DFT results

monoclinic TlSr₂PuBr₈ (P2/m, monoclinic)
functional: r2SCAN+rVV10
conduction-band effective mass: 38.00 m_0